Task: estimate the r2SCAN meta-GGA result for Ho$_{2}$AuIn$_{3}$ (No. 156).
Answer: mean energy of a set of vacancies 1.20 eV

Task: estimate the r2SCAN meta-GGA result for Ta$_{2}$Si (No. 70).
Answer: mean energy of a set of vacancies 2.79 eV

Task: estimate the r2SCAN meta-GGA result for Nb6Ni16Si7 (Fm-3m).
Answer: mean energy of a set of vacancies 1.68 eV

Task: estimate the r2SCAN meta-GGA result for Mn2Co3Si (P-3m1).
Answer: mean energy of a set of vacancies 1.82 eV

Q: What does r2SCAN meta-GGA give for ErZr2Fe9 (R-3m)?
A: The mean energy of a set of vacancies is 2.34 eV.

Task: estimate the r2SCAN+rVV10 result for PdBi (P63/mmc).
Answer: mean energy of a set of vacancies 1.17 eV

Task: estimate the DFT (PBEsol) result for Ba$_{3}$Al$_{2}$Sn$_{2}$ (No. 71).
Answer: mean energy of a set of vacancies 1.64 eV

Task: estimate the r2SCAN meta-GGA result for Cu$_{2}$HfGa (No. 194).
Answer: mean energy of a set of vacancies 1.63 eV

Task: estimate the r2SCAN meta-GGA result for LaMg$_{4}$Al$_{2}$ (No. 136).
Answer: mean energy of a set of vacancies 1.10 eV

Task: estimate the r2SCAN meta-GGA result for La$_{3}$MgAl$_{2}$ (No. 164).
Answer: mean energy of a set of vacancies 0.89 eV

Q: What does r2SCAN meta-GGA give for Pd5Ge (C2/m)?
A: The mean energy of a set of vacancies is 1.13 eV.

Q: What does r2SCAN meta-GGA give for KSrBi$_{2}$ (No. 123)?
A: The mean energy of a set of vacancies is 0.85 eV.